DFT results

thermal ALD of Mo on Mo(110) from MoO2Cl2, then H2O, doses: 10 Pa for 2 s then 100 Pa for 10 s, with 5 s purges; a mean-field microkinetic model on optB88-vdW//rev-vdW-DF2 (worse than guessing on published processes) (remark: this model missed its lab check; saturation is unsure, as dense layers rebuild the surface; no growth of Mo, with solid MoO2 favoured; that may be false, as this functional puts deposition too far uphill); net Mo growth per cycle (100 °C) 0.00 atoms/nm²; net Mo growth per cycle (200 °C) 0.00 atoms/nm²; net Mo growth per cycle (300 °C) 0.00 atoms/nm²; net Mo growth per cycle (400 °C) 0.00 atoms/nm²
MoBr4/SiH4 thermal ALD of Mo3Si (MoBr4 dosed first) on Si-terminated Mo3Si(110), doses: 10 Pa for 2 s then 100 Pa for 10 s, with 5 s purges; a mean-field microkinetic model on r²SCAN+rVV10//rev-vdW-DF2 (worse than guessing on published processes) (remark: this model missed its lab check; growth from the precursor alone may be false; some by-products' volatility is assumed; self-limited growth, off the film's composition); net Mo growth per cycle (100 °C) 0.97 atoms/nm²; net Si growth per cycle (100 °C) 1.9 atoms/nm²; net Mo growth per cycle (200 °C) 5.6 atoms/nm²; net Si growth per cycle (200 °C) 11 atoms/nm²